Computed values

Q: What does DFT (PBEsol) give for Nowotny–Juza lithium zinc nitride (+3% biaxial strain in the (111) plane)?
A: The strain energy per atom is 12.13 meV/atom and the average in-plane normal stress (+ tensile, − compressive) is 6.656 GPa.

Q: What does DFT (PBE) give for wurtzite BP (P63mc) (-1% biaxial strain in the (0001) plane)?
A: The strain energy per atom is 3.524 meV/atom and the average in-plane normal stress (+ tensile, − compressive) is -4.772 GPa.